Computed values

FeY₂C (Immm), non-spin-polarized by LDA (remark: doubtful: it includes the strain energy of another functional's geometry) => relative energy vs. the run started from ferromagnetic order -4.61 meV per Fe atom
WLa₆O₁₂ (R3̄) by evGW0@PBEsol => calculated Eg 5.29 eV
Ga₆Np (P4/mmm) by PBEsol => magnetic moment per atom 0.00 Bohr magnetons per atom
In₃Cu₁₂Fe (P4/mmm), uniaxially strained by +3% along [100] by r2SCAN => magnetic moment per atom 0.18 Bohr magnetons per atom
GaRuIn (Cmcm) by PET-OMat-S (machine-learned potential) (remark: without LO-TO splitting) => highest phonon wavenumber at q = 0 (without LO–TO splitting) 235 cm⁻¹
CoSrNaH₆ (F4̄3m) by HSE06 => calculated Eg 4.48 eV
GaAlCo₄La₄ (C2) by PBEsol => average first-shell bond length around the Co site 2.741 Å
Cu₂DyLaSi₂ (P3̄m1) by HSE06 => calculated Eg 0.00 eV
AlIn₄As₂Sb₃ (Imm2) by LAK => reciprocal of the direction-averaged inverse hole effective mass 0.093 mₑ
In₂Ga₂B₂AsSb₅ (Pmm2), under an applied pressure of 3 GPa by r2SCAN => lattice parameter a 4.066 Å, lattice parameter b 12.25 Å, lattice parameter c 5.942 Å, ρ 6.026 g/cc, avg. NN distance rNN 2.392 Å, shortest Ga nearest-neighbour distance 2.402 Å
Ge₂H₄O₂SSe (Pc) by r2SCAN+D3(BJ) => atomic volume 14.4 Å³ per atom
NpP (Fm-3m) by PBEsol => elastic constant C44 5.03 GPa, maximum atom-resolved spin moment 3.354 μB, Poisson's ratio (Hill) 0.358 [lab value: ordered moment = 2.3 μB (NaCl type, for Np, larger of two moments in 3+3- structure)]